{"compound": "ZrGa2F8", "space_group": "C2/m, no. 12", "method": "PBEsol", "volume [Å³ per atom]": 14.3}
{"compound": "Ru3AlCo3", "space_group": "R3m, no. 160", "system": "-3.6% [0001] uniaxial strain", "method": "PBEsol", "remark": "not the ground state", "volume [Å³ per atom]": 12.1}
{"compound": "HfSn2PtS8", "space_group": "C2/m", "method": "PBEsol", "formation energy [eV per atom]": -0.68}
{"compound": "CaMnZnF6", "space_group": "P312, no. 149", "method": "r2SCAN", "magnetic moment [μB per atom]": 0.56}
{"compound": "CsRb3Cd4O2S4", "space_group": "P1", "system": "on the lattice of CsRb3Cd4O2Se4", "method": "HSE06", "calculated smallest direct gap [eV]": 2.646}
{"compound": "Ta4WMo3", "space_group": "C2/m, no. 12", "method": "r2SCAN", "volume [Å³ per atom]": 16.7}
{"compound": "Hf3IrCu2Al3", "space_group": "P-62m", "system": "at 12 GPa", "method": "PBEsol", "reflectance at 589 nm [%]": 52.75, "refractive index at 589 nm": 3.174, "extinction coefficient at 589 nm": 3.074, "refractive index at 193 nm": 2.094, "extinction coefficient at 193 nm": 2.235}
{"compound": "Ti12CO3N2", "space_group": "Cmm2, no. 35", "system": "pressurized to 2.5 GPa", "method": "r2SCAN", "density of states within about 0.4 eV of the Fermi level [states/eV per atom]": 0.508}
{"compound": "In4GaPSb4", "space_group": "Imm2", "method": "LDA", "volume [Å³ per atom]": 30.9}
{"compound": "Sr2SnI6", "space_group": "R-3m, no. 166", "method": "LDA", "hole mass (harmonic mean over directions) [m_e]": 1.964}
{"compound": "HfNi2Al5", "space_group": "I4/mmm", "system": "-1.5% biaxial strain in the (001) plane", "method": "HSE06", "calculated band gap [eV]": 0.00}
{"compound": "GdLiS2", "space_group": "R-3m, no. 166", "system": "keeping the GdInS2 lattice", "method": "HSE06", "calculated band gap [eV]": 2.78}
{"compound": "hexagonal La2O3", "space_group": "P-3m1, no. 164", "method": "HSE06", "calculated band gap [eV]": 5.28, "experiment": "band gap = 5.8 eV (hexagonal)"}
{"compound": "CdPbSeTe", "space_group": "P4/nmm, no. 129", "system": "pressurized to 1 GPa", "method": "MS-B86bl", "volume [Å³ per atom]": 28.9}
{"compound": "NbMoCo", "space_group": "Cm, no. 8", "system": "pressurized to 7.5 GPa", "method": "r2SCAN+rVV10", "density of states within about 0.4 eV of the Fermi level [states/eV per atom]": 0.938}
{"compound": "GaAl5As6", "space_group": "Pmm2", "system": "+2.4% biaxial strain in the (001) plane, other dimensions held", "method": "PET-OMAD-S (machine-learned potential)", "energy relative to the unstrained cell [meV/atom]": 11.66, "mean in-plane stress, positive in tension [GPa]": 3.239}
{"compound": "Cu7PtAu", "space_group": "Imm2, no. 44", "system": "(100) in-plane biaxial strain of +0.8%", "method": "PET-MAD-S 1.6 (machine-learned potential)", "energy relative to the unstrained cell [meV/atom]": 1.150, "mean in-plane stress, positive in tension [GPa]": 1.848}
{"compound": "BI3", "space_group": "P63/m, no. 176", "system": "pressurized to 2 GPa", "method": "r2SCAN", "hole mass (harmonic mean over directions) [m_e]": 1.232}
{"compound": "Mg4Hg2STe5", "space_group": "P3m1", "method": "optB88-vdW", "volume [Å³ per atom]": 26.3}
{"compound": "Mg2CdZn2Te5", "space_group": "I-4m2, no. 119", "method": "HSE06", "calculated smallest direct gap [eV]": 2.237}
{"compound": "Pb3MgS4", "space_group": "Cmmm, no. 65", "method": "GW (G0W0@r2SCAN)", "calculated band gap [eV]": 0.94}
{"compound": "Ba4Mg3Zn", "space_group": "P4/mmm, no. 123", "system": "(001) in-plane biaxial strain of -1.2%", "method": "PET-MAD-S 1.6 (machine-learned potential)", "energy relative to the unstrained cell [meV/atom]": 0.981, "mean in-plane stress, positive in tension [GPa]": -0.329}
{"compound": "CoAgInBi", "space_group": "Pmn21", "system": "-1.5% uniaxial strain along [100]", "method": "PBEsol", "density of states within about 0.2 eV of the Fermi level [states/eV per atom]": 0.586, "energy relative to the unstrained cell [meV/atom]": 0.878, "uniaxial stress, positive in tension [GPa]": -0.844}
{"compound": "Hf6SnBi2", "space_group": "P-62m, no. 189", "method": "PBEsol", "formation energy [eV per atom]": -0.20}